Compound & Symmetry & System & observed & Method & Calculated band gap [eV] \\
\hline
V₇PdGe₄ & P-3m1 & same cell size and shape as PdNi₇Ge₄ & - & hybrid DFT (HSE06) & 0.0 \\
ordered PbWS₁.₅Se₂.₅ & P3m1 & - & - & r2SCAN+rVV10 & 0.0 \\
Mg₃Cd₄S₂Se₅ & R3m & - & - & hybrid DFT (HSE06) & 0.9 \\
Ca2LaLuCu2Se6 & Pm & - & - & revPBE0 & 2.2 \\
CrAsSe & Pca2₁ & ++−− spin pattern & - & hybrid DFT (HSE06) & 1.7 \\
C₁₈H₁₂ClN₃O₃ & P-1 & - & - & DD-PBE0+SOC & 4.3 \\
CrSb₃Se₆S₂ & C2/m & - & - & vdW-DF2 & 0.0 \\
C₁₆H₈F₆O₆S₂ & P-1 & under 6 GPa pressure & - & RS-DDH & 3.6 \\
AlGa₄B₃N₈ & Pmm2 & - & - & DFT-PBEsol & 2.8 \\
open-framework Si (Si24) & - & +1.6% [001] uniaxial strain & unstrained Si (Si24, orthorhombic, Cmcm): band gap = 1.3 eV (direct, approximate value) & hybrid DFT (HSE06) & 1.1 \\
BiMg₅Ga₂ & I4/mmm & ε_biax = +1.6% in the (001) plane, all other strains zero & - & DFT (r2SCAN) & 0.0 \\
LiN₃ & R-3m & strained +2.25% in shear between [0001] and [1-100] & - & hybrid DFT (HSE06) & 4.8 \\